First-principles data

zinc-blende InAs (space group F-43m), Y on In's site, neutral by r2SCAN + T-matrix and Boltzmann transport (remark: this method missed its lab check; the host's gap nearly or wholly closes in this functional) => κ_L at room temperature with 1 × 10¹⁷ defects/cm³ 24.1 W/m-K, k_L (300 K, defect conc. 1e18 cm⁻³) 23.8 W/m-K, κ_L at room temperature with 1 × 10¹⁹ defects/cm³ 21.2 W/m-K, κ_latt(300 K) at a defect concentration of 1×10²⁰ cm⁻³ 13.6 W/m-K, 300 K lattice thermal conductivity at a defect density of 1E21 cm-3 6.75 W/m-K
zinc-blende gallium(III) arsenide, Ge dopant on a Ga site (Ge_Ga), charge +1, no free-carrier scattering, 1e20 defects/cm³ by HSE06 (partly with r2SCAN force constants) + T-matrix and Boltzmann transport (remark: the same calculation in r2SCAN missed its lab check on dopants that give free carriers; the defect's scattering is probably a little low) => loss of lattice thermal conductivity (LTC) at room temperature 5.8 %, Δ(1/κ) at room temperature 1.3 m K/kW
wurtzite aluminium nitride (space group P63mc), O dopant on a N site (O_N), charge +1, no free-carrier scattering, 1e20 defects/cm³, averaged over directions by HSE06 (partly with r2SCAN force constants) + T-matrix and Boltzmann transport (remark: the same calculation in r2SCAN missed its lab check on dopants that give free carriers; the defect's scattering is probably a little low) => loss of lattice thermal conductivity (LTC) at room temperature 14 %, Δ(1/κ) at room temperature 0.46 m K/kW
non-crystalline InGaZnO4, O atom (bonded to 1 In, 1 Ga and 1 Zn at 1.83 to 2.14 Å), defect-free, quenched sample 8 by r²SCAN (remark: such values missed their lab check; a learned potential made the glass) => ¹⁷O quadrupolar coupling constant C_Q 4.71 MHz, electric-field-gradient (EFG) asymmetry η 0.47